Crystal & Functional & Result \\
\hline
R32 Ni3Se2(11-20) on I-42d ZnGeAs2(101) & r2SCAN+rVV10 & closest atomic contact across the interface 2.26 Å; interface dipole barrier -0.316 eV \\
rhombohedral molybdenum disulfide (0001) covered by yttrium tetraboride (100) & r2SCAN+rVV10 & closest atomic contact across the interface 1.91 Å; interface dipole barrier -1.17 eV \\
cobalt aluminate (100) covered by BaZrN$_2$ (001) & r2SCAN+rVV10 & closest atomic contact across the interface 1.88 Å; interface dipole barrier -3.60 eV \\
gadolinium oxide (110) covered by vanadium (110), lattice match 2 & r2SCAN+rVV10 & closest atomic contact across the interface 1.95 Å; interface dipole barrier 3.29 eV \\
yttrium orthovanadate (110) covered by LiTl (100) & r2SCAN+rVV10 & closest atomic contact across the interface 1.87 Å; interface dipole barrier -1.88 eV \\
hafnium silicate (110) covered by hafnium carbide (100) & r2SCAN+rVV10 & closest atomic contact across the interface 2.25 Å; interface dipole barrier -0.464 eV \\
magnesium sulfide (100) covered by FeNi (001) & r2SCAN+rVV10 & closest atomic contact across the interface 2.55 Å; interface dipole barrier 1.93 eV \\
trigonal silica (10-11) covered by sodium hydride (100), lattice match 2 & r2SCAN+rVV10 & closest atomic contact across the interface 1.49 Å \\
calcium hexafluoroplatinate (01-12) covered by hexagonal carbon (0001) & r2SCAN+rVV10 & closest atomic contact across the interface 2.76 Å; interface dipole barrier -0.720 eV \\
tetragonal germanium dioxide (100) covered by niobium (110) & r2SCAN+rVV10 & closest atomic contact across the interface 1.98 Å; interface dipole barrier -0.903 eV \\
cubic carbon (111) covered by phosphorus (010) & r2SCAN+rVV10 & closest atomic contact across the interface 1.91 Å \\
magnesium tantalate (101) covered by hafnium (10-10) & r2SCAN+rVV10 & closest atomic contact across the interface 2.10 Å; interface dipole barrier 0.121 eV \\
P-6m2 WN(10-10) on P42/mnm SnO2(110) & r2SCAN+rVV10 & closest atomic contact across the interface 1.96 Å; interface dipole barrier -0.840 eV \\
KLaO$_2$ (0001) covered by aluminum diboride (10-12), lattice match 2 & r2SCAN+rVV10 & closest atomic contact across the interface 3.00 Å; interface dipole barrier 3.22 eV \\
trigonal silica (10-10) covered by sodium nitrate (10-11) & r2SCAN+rVV10 & closest atomic contact across the interface 1.73 Å \\
silicon (100) covered by tetragonal lead titanate (210), lattice match 2 & r2SCAN+rVV10 & closest atomic contact across the interface 1.66 Å; interface dipole barrier -0.762 eV \\